{"formula": "Au4Al3", "sg": "Immm", "case": "on the lattice of Pd4Al3", "xc": "DFT (PBEsol)", "calculated E_g [eV]": 0.00}
{"formula": "In2Au4AsBi", "sg": "I4/mmm", "xc": "r2SCAN meta-GGA", "atomic volume [Å^3/atom]": 22.8}
{"formula": "CaPtGeSi2", "sg": "I4mm", "xc": "PET-OMat-S (machine-learned potential)", "lowest ω_opt(Γ) (< 0 if imaginary) [cm⁻¹]": 94.89}
{"formula": "CdB2ZrS3O3", "sg": "P1", "xc": "DFT (PBEsol)", "remark": "doubtful", "hole eff. mass (directional harmonic avg.) [m_0]": 1.926}
{"formula": "CuNiIn₃", "sg": "P3m1, no. 156", "xc": "PET-OMat-S (machine-learned potential)", "B_0 [GPa]": 75}
{"formula": "Ag₃Pt₅", "sg": "Amm2, no. 38", "xc": "r2SCAN-L", "E_f [eV per atom]": 0.02}
{"formula": "WC-type NbN", "sg": "P-6m2", "xc": "OFR2", "electronic density of states near the Fermi level (within about 0.4 eV) [states/eV per atom]": 0.140}
{"formula": "carbon ditelluride (CTe₂)", "sg": "Pa3̄, no. 205", "case": "P = 1.5 GPa", "xc": "rev-vdW-DF2", "remark": "doubtful: the differences between the cells may be largely numerical noise or rounding", "lowest ω_opt(Γ) (< 0 if imaginary) [cm⁻¹]": -46.12}
{"formula": "cesium hexafluorotantalate (CsTaF₆)", "sg": "Fm3̄m, no. 225", "xc": "PET-MAD-S 1.6 (machine-learned potential)", "E_f [eV per atom]": -3.51}
{"formula": "ZrSiC₂", "sg": "P6₃mc, no. 186", "xc": "vdW-DF2", "atomic volume [Å^3/atom]": 14.1}
{"formula": "VTaCSe₂", "sg": "P3m1, no. 156", "xc": "rev-vdW-DF2", "calculated E_g [eV]": 0.00}
{"formula": "RaSrS2", "sg": "R-3m", "xc": "DD-r2SCANH", "calculated E_g [eV]": 4.09}